crystal & space group & method & elastic tensor component C44 [GPa] & Poisson's ratio νH in the Hill approximation & speed of sound (longitudinal, polycrystalline) [km/s] & shear sound speed (polycrystalline) [km/s] & θD from elastic constants [K] \\
\hline
tetragonal ReAlPb & I4mm, #107 & GGA-PBEsol & 113.0 & 0.222 & 4.469 & 2.673 & 339.7 \\
tetragonal Sr4BiTe2Br & I4/mmm, #139 & PET-OMat-S (machine-learned potential) & 12.69 & 0.241 & 3.215 & 1.877 & 184.3 \\
tetragonal Cs2CaMgP2 & P-4m2, #115 & PET-MAD-S 1.6 (machine-learned potential) & 13.36 & 0.217 & 3.689 & 2.217 & 230.3 \\
tetragonal CdZn2STe2 & I-4m2, #119 & Stillinger-Weber (force field) & 31.22 & 0.327 & 4.191 & 2.124 & 236.4 \\
hexagonal Zr4AuSnC2 & P-6m2, #187 & GGA-PBEsol & 52.39 & 0.302 & 5.294 & 2.821 & 364.5 \\
tetragonal Ru3Al2Si & P4/mmm, #123 & SevenNet-0 (machine-learned potential) & 62.07 & 0.365 & 6.056 & 2.790 & 395.8 \\
tetragonal K2BaTa2O7 & I4/mmm, #139 & MACE-MPA-0 (machine-learned potential) & 33.63 & 0.263 & 5.211 & 2.956 & 394.0 \\
hexagonal TiNiSi & P-62m, #189 & MACE-MPA-0 (machine-learned potential) & 125.0 & 0.296 & 6.904 & 3.713 & 522.5 \\